Computed values

A defect pair of a W-on-Hf substitution and an Y-on-Zr substitution (W_Hf–Y_Zr) in ordered Hf₀.₅Zr₀.₅O₂ (Pc, #7) (polar orthorhombic phase, Hf and Zr in alternate (001) planes, charge -1, spin 1, about C1 symmetry, nucleus: Zr with 7 O at 2.04 to 2.25 Å, 3.44 Å from the atom with the most spin) was studied in DD-PBE0 on HSE06 geometries (remark: not checked against measurements), where its quadrupolar coupling constant of ⁹¹Zr equals 17.0 MHz.
Within r2SCAN on HSE06 geometries, a Tc-on-Zr substitution (Tc_Zr) in monoclinic zirconium oxide (charge +2, spin 1/2, about C1 symmetry, nucleus: Zr with 7 O at 2.04 to 2.27 Å, 3.44 Å from the atom with the most spin) (remark: not checked against measurements) is found to have a quadrupolar coupling constant of ⁹¹Zr of -31.8 MHz.
Within PBEsol on HSE06 geometries, a defect pair of a F-on-O substitution and an O vacancy (F_O–V_O) in zircon (ZrSiO₄) (charge -2, spin 1/2, about Cs symmetry, nucleus: Zr with 7 O at 2.23 to 2.79 Å and 1 Si at 2.52 Å, with the most spin) (remark: not checked against measurements) is found to have a quadrupolar coupling constant of ⁹¹Zr of 8.26 MHz.